monoclinic Ga4 S1 Se3 in Cm, Cm order with 44% unlike pairs
functional: PET-OMat-S+D3(BJ) (machine-learned potential)
ΔH_f: -0.59 eV atom⁻¹